First-principles data

Formula & Symmetry & Case & Theory & Result \\
\hline
HgY2Se2S2 & No. 164 & - & r2SCAN+rVV10 & average volume per atom 28.6 A^3/atom \\
In12Tl2Mg5Si5Sb4P20 & No. 121 & - & r2SCAN & heat of formation -0.37 eV per atom \\
Zn2PtLi & No. 216 & - & r2SCAN+rVV10 & heat of formation -0.45 eV per atom \\
ZnHgMg34Se36 & No. 164 & - & derived from HSE06, and from the study of doping limits (r2SCAN+rVV10, against HSE06's band edges) & energy difference between the n-type and p-type doping limits 1.05 eV \\
Zr3ScN4 & No. 221 & - & r2SCAN & bulk modulus 254 GPa \\
GaPHF & No. 164 & - & HSE06 & theoretical smallest direct gap 2.90 eV; theoretical fundamental gap including spin–orbit effects 2.86 eV \\
GaMg3AgTe5 & No. 20 & Hf on the Ga site & the study of a defect in HSE06 (with r2SCAN+rVV10's lattice and size correction) & E_C − E_D for Hf (HSE06) 0.44 eV; deepest defect transition level measured from the nearer of the VBM and CBM (HSE06) 0.44 eV \\
Al11Zn10Cu2Pd24Ta & No. 164 & - & r2SCAN & calculated density 9.35 g/cm3; DOS at the Fermi level 0.33 per eV per atom \\
Co4Al5Si & P3m1 & (0001) surface & r2SCAN & specific surface energy 1.90 J/m^2 \\
TlAsS2 & R-3 & - & HSE06 & heat of formation -0.27 eV per atom \\
MgCu2-type Pd2Ba & - & - & r2SCAN & shear modulus G 26 GPa; elastic modulus 71 GPa \\
AuLa5Te4 & No. 87 & - & r2SCAN+rVV10 & average volume per atom 33.0 A^3/atom \\
V6RhAl & Pm-3 & - & r2SCAN & bulk modulus 204 GPa \\
MoTaO4 & No. 13 & - & HSE06 & net magnetization 0.00 μB per atom \\
LaPd5 & P6/mmm & neutral Pd vacancy & PBEsol & net magnetic moment of the vacancy supercell relative to the pristine supercell 0.00 μ_B \\
Zn2P3N6 & No. 217 & - & r2SCAN & net magnetization 0.00 μB per atom \\